Calculated properties

compound & symmetry & method & result \\
\hline
AgMoF6 & P-1, #2 & r²SCAN+U & elastic stiffness C11 20.7 GPa; elastic stiffness C12 8.4 GPa; elastic stiffness C13 11.4 GPa; elastic stiffness C22 19.0 GPa; elastic stiffness C23 13.0 GPa; elastic stiffness C33 20.3 GPa \\
Nd5Bi3 & P63/mcm & r²SCAN+rVV10 & Fermi-level DOS projected onto Nd 5d orbitals (per eV per Nd atom) 1.18; Fermi-level DOS projected onto Bi 6s orbitals (per eV per Bi atom) 0.005; Fermi-level DOS projected onto Bi 6p orbitals (per eV per Bi atom) 0.083 \\
LaAuN & P4/nmm & r²SCAN & ε2^inter(0.5 eV) 1.6; ε2^inter(0.75 eV) 2.2; ε2^inter(1 eV) 1.9; ε2^inter(1.25 eV) 2.5; ε2^inter(1.5 eV) 4.7; ε2^inter(2 eV) 9.6 \\
La8O3N4 & C2/m, #12 & r²SCAN & magnetic moment 0.08 μB per atom \\
AcCoIrO6 & P312, #149 & r²SCAN+U & cell volume per atom 13.4 Å3/atom \\
Sr2MgSbO6 & R-3, #148 & HSE & maximum absolute local magnetic moment on O (atomic-sphere integration) 0.22 Bohr magnetons \\
SrHg2Cl6 & C2/m, #12 & r²SCAN+rVV10 shifted to the HSE06 gap & lowest photon energy with direct absorption coefficient α_dir ≥ 1 μm⁻¹ 3.55 eV; theoretical onset–gap separation (E_onset − E_gap) 0.11 eV; lowest photon energy with direct absorption coefficient α_dir ≥ 10 μm⁻¹ 4.07 eV; α at 589 nm (direct transitions only) 0.00 per μm; limiting efficiency of a 0.5-micrometre-thick solar cell based on the direct absorption spectrum 1.0 % \\
Mg9In2Al & P4/mmm, #123 & r²SCAN & elastic stiffness C11 73.1 GPa; elastic stiffness C12 33.3 GPa; elastic stiffness C13 31.7 GPa; elastic stiffness C33 73.6 GPa; elastic stiffness C44 27.0 GPa; elastic stiffness C66 27.5 GPa \\
Mg2Ir2Al3 & C2/m, #12 & r²SCAN & cell volume per atom 17.0 Å3/atom \\
Bi5Sb7 & Cm & r²SCAN+rVV10 & cell volume per atom 32.8 Å3/atom \\
CsNa2LiCl4 & Cmcm, #63 & r²SCAN & r2SCAN gap without SOC 5.92 eV \\
orthorhombic perovskite PrRuO3 & - & r²SCAN & TN (without 4f moments) 72 K; mean-field transition temperature TMF without 4f moments 139 K; Curie–Weiss temperature excluding 4f moments 22 K; magnon band width 114 meV; speed of the fastest magnons 18 km s⁻¹; lowest magnon velocity 9.0 km s⁻¹ \\
YW4O12 & Fmmm, #69 & r²SCAN+U & mean Bader basin volume V_Bader of Y 11.7 Å3; mean Bader basin volume V_Bader of W 9.4 Å3; mean Bader basin volume V_Bader of O 13.9 Å3 \\
CoNi4Cu & P4/mmm, #123 & r²SCAN & shortest Ni–Ni distance 2.45 angstrom; shortest Co–Co distance 2.46 angstrom; shortest Cu–Cu distance 2.46 angstrom \\
K3Li2VF8 & P-3m1, #164 & r²SCAN+U & valence-band effective DOS at 300 K 1.6e+21 cm⁻³; E(VB) − E(VB−1) in the spin channel of the valence-band maximum 0.00 eV; energy spacing ΔE between the α- and β-spin valence-band tops 1.33 eV \\
RbNa2UCl6 & R3, #146 & r²SCAN+U & average electron effective mass 13.00 m_e \\